monoclinic GeSn7 in #8 by HSE (remark: doubtful: it includes the strain energy of another functional's geometry) -> mixing enthalpy (reference states: Ge and Sn, both in space group P63/mmc) 26.62 meV/atom